K2Zn6O7 in P4_2/mnm, No. 136, (100) surface plane, 10.8-Å-thick slab
functional: MACE-MPA-0 (machine-learned potential)
surface energy: 0.56 J/m²

PtS in P42/mmc, (101) surface, 12.1 Å film
functional: GGA-PBEsol
surface energy: 0.91 J/m²

AgCuIn4 in I422, (100) surface, 10.1 Å film
functional: revPBE
remark: doubtful: it includes the strain energy of another functional's geometry
surface energy: 0.50 J/m²

ScHgGaO4 in R3m, (11-20) surface, 5.0 Å film
functional: LDA
remark: doubtful: it includes the strain energy of another functional's geometry
surface energy: 0.95 J/m²

BaBiO2Br in I4mm, No. 107, (100) surface plane, 8.1-Å-thick slab
functional: PBE+D3(BJ)
surface energy: 0.75 J/m²

TiNbB2 in Pmn2_1, No. 31, (100) surface plane, 6.2-Å-thick slab
functional: PET-MAD-S 1.6 (machine-learned potential)
surface energy: 3.45 J/m²

MnFe5 in P2/m, No. 10, (100) surface plane, 7.2-Å-thick slab
functional: MEAM (force field)
surface energy: 2.32 J/m²

NaMo3Se3 in P6_3/m, No. 176, (0001) surface plane, 9.0-Å-thick slab
functional: SevenNet-0+D3(BJ) (machine-learned potential)
surface energy: 1.16 J/m²

WC-type niobium mononitride, (11-20) surface plane, 5.9-Å-thick slab
functional: PET-MAD-S 1.6 (machine-learned potential)
surface energy: 3.23 J/m²

GeSi2N4 in P2_1/m, No. 11, (010) surface plane, 6.0-Å-thick slab
functional: PET-OMAD-S (machine-learned potential)
surface energy: 2.47 J/m²

TiNbRuAl2 in I4mm, (110) surface, 4.3 Å film
functional: r²SCAN
surface energy: 1.83 J/m²

ReSTe in F-43m, No. 216, (001) surface plane, 5.0-Å-thick slab
functional: LDA
remark: doubtful: it includes the strain energy of another functional's geometry
surface energy: 0.86 J/m²

Cu5Al in P2/m, No. 10, (001) surface plane, 19.0-Å-thick slab
functional: MACE-MPA-0 (machine-learned potential)
surface energy: 1.31 J/m²

ordered Ga0.5Al0.5As in Cm, No. 8, (010) surface plane, 8.0-Å-thick slab
functional: GGA-PBEsol
surface energy: 0.74 J/m²

YSc2Al2N5 in C2/m, No. 12, (100) surface plane, 9.2-Å-thick slab
functional: PET-MAD-S 1.6+D3(BJ) (machine-learned potential)
surface energy: 3.49 J/m²

ordered AlP0.5As0.5 in R3m, No. 160, (11-20) surface plane, 6.0-Å-thick slab
functional: PET-OMat-S (machine-learned potential)
surface energy: 0.82 J/m²

PtNiGeSi in P2_1, No. 4, (100) surface plane, 4.9-Å-thick slab
functional: PET-OMat-S (machine-learned potential)
surface energy: 0.63 J/m²

galena (lead sulphide), (001) surface plane, 8.8-Å-thick slab
functional: PET-MAD-S 1.6 (machine-learned potential)
surface energy: 0.33 J/m²

Nb3CN2 in Amm2, No. 38, (010) surface plane, 9.1-Å-thick slab
functional: GGA-PBEsol
surface energy: 3.41 J/m²

CoNiAl2 in P2_1, No. 4, (001) surface plane, 9.1-Å-thick slab
functional: GGA-PBEsol
surface energy: 2.73 J/m²

ordered In0.75Ga0.25N in Cm, No. 8, (010) surface plane, 3.5-Å-thick slab
functional: PBEsol+D3(BJ)
remark: doubtful: it includes the strain energy of another functional's geometry
surface energy: 1.44 J/m²

rock-salt scandium mononitride in Fm-3m, No. 225, (001) surface plane, 9.0-Å-thick slab
functional: GGA-PBEsol
remark: doubtful: it includes the strain energy of another functional's geometry
surface energy: 1.39 J/m²

RbRu2Ge2 in Fddd, No. 70, (010) surface plane, 5.3-Å-thick slab
functional: optB88-vdW
remark: doubtful: it includes the strain energy of another functional's geometry
surface energy: 1.17 J/m²

SnPb3Se2Te2 in C2/m, No. 12, (100) surface plane, 21.6-Å-thick slab
functional: GGA-PBE
remark: doubtful: it includes the strain energy of another functional's geometry
surface energy: 0.27 J/m²

Ag2CuSn in Pmn21, (100) surface, 6.9 Å film
functional: r²SCAN
surface energy: 0.76 J/m²

GaAl4Sb5 in R3m, (11-20) surface, 4.3 Å film
functional: GGA-PBEsol
surface energy: 0.52 J/m²

Ti2NbCN2 in Imm2, No. 44, (010) surface plane, 6.4-Å-thick slab
functional: GGA-PBEsol
surface energy: 1.61 J/m²

PdAg3 in Pnnm, No. 58, (100) surface plane, 7.5-Å-thick slab
functional: PET-MAD-S 1.6 (machine-learned potential)
surface energy: 1.10 J/m²

FeSi-type OsSi in P213, (001) surface, 9.6 Å film
functional: GGA-PBE
surface energy: 2.66 J/m²

L12 PrPt3 in Pm-3m, No. 221, (111) surface plane, 4.7-Å-thick slab
functional: PET-OMat-S (machine-learned potential)
surface energy: 1.02 J/m²

NbWMoSi6 in Fmm2, (100) surface, 9.1 Å film
functional: PET-OMAD-S (machine-learned potential)
surface energy: 2.14 J/m²

4H-elemental silver in P6_3/mmc, No. 194, (0001) surface plane, 4.8-Å-thick slab
functional: GGA-PBEsol
remark: doubtful: it includes the strain energy of another functional's geometry
surface energy: 0.99 J/m²
expt.: Ag (Fm-3m): mean surface energy = 1.14 J/m² (crystal-vapour)